First-principles data

compound; space group; method; remark; mean electron mass [m_e]
monoclinic La₃YSc₄S₁₂; Pm, no. 6; PBEsol; doubtful; 0.92
orthorhombic Li₂GeS₃; Imm2, no. 44; BLYP; doubtful; 0.47
hexagonal CaPdO₃; P6₃22, no. 182; r2SCAN; doubtful; 2.13
monoclinic Ba₄Y₃LuO₁₀; Cm, no. 8; PBEsol; -; 0.49
YInSSe; R3m; AK13; -; 0.73
InMgF3; Pm-3m; vdW-DF-cx; -; 0.40
trigonal YTlGeI₆; P312, no. 149; r2SCAN; -; 0.80
tetragonal MgZnGe₂As₄; I4̄, no. 82; HSEsol; -; 0.08
orthorhombic Mg₂Zn₄S₅Se; Pmm2, no. 25; BEEF-vdW; doubtful: the gap is so narrow that the bands may be inverted; 0.27
orthorhombic RbLi₂F₃; Immm, no. 71; HSE06; -; 0.56
tetragonal Cu₂GaAlTe₄; I4̄2m, no. 121; r2SCAN; -; 0.20
tetragonal Na₂BaSiSe₄; I4̄2m, no. 121; r2SCAN; -; 0.45
monoclinic Hg₃ZnS₃Te; Pm, no. 6; HISS; -; 0.10
monoclinic Ag₂AlGaSe₂Te₂; C2, no. 5; r2SCAN+D3(BJ)-ATM; -; 0.13
tetragonal CuGa₂PSe₂; I4̄m2, no. 119; r2SCAN; -; 0.09
tetragonal BiScO₂S; P4mm, no. 99; HSE06; -; 0.31
rhombohedral Y₂CS; R3m, no. 160; GLLB-SC; -; 0.35
monoclinic Pb₄S₃Se; C2/m, no. 12; AM05; doubtful: the gap is so narrow that the bands may be inverted; 0.13
orthorhombic BaSeI; Immm, no. 71; MVS; -; 0.94
hexagonal YTeH; P6₃/mmc, no. 194; PBEsol; -; 0.31
triclinic In₃Ga₃SeS₂Te₃; P1, no. 1; LDA; doubtful: it relaxed to a cell whose proportions differ from the given one's by over 8%; 0.17
trigonal LaAgCdP₂; P3m1, no. 156; r2SCAN; -; 0.42
trigonal NaInSnF₆; P312, no. 149; HISS; -; 0.61
trigonal SnGe₅Se₅Te; P3m1, no. 156; r2SCAN; -; 0.25
rhombohedral Y₂Ga₂AlAs₅; R3m, no. 160; PBEsol; -; 0.07
rhombohedral LuCoH₆; R3̄m, no. 166; TPSS; -; 0.65
rhombohedral Cd₂Hg₂ZnTe₅; R3m, no. 160; r2SCAN; doubtful: the gap is so narrow that the bands may be inverted; 0.03
Sn7PbO12; P1; r2SCAN+rVV10; -; 0.95
Ag2ZnSiO4; I-4; HSE06; -; 0.35
monoclinic Cu₃AuF₈; C2/m, no. 12; r2SCAN+D3(BJ); "not the ground state; doubtful"; 2.68
triclinic KCdSbBrCl₅; P1, no. 1; r2SCAN; doubtful; 1.15
orthorhombic RbSc₂Br₇; Cmmm, no. 65; MS0; -; 1.25